Simulation summary

Crystal  Space group  Theory  CIE L*  CIELAB a*  CIELAB b*  CIELAB chroma
orthorhombic Hf4RhN2  #63  r2SCAN meta-GGA  75  3  9  10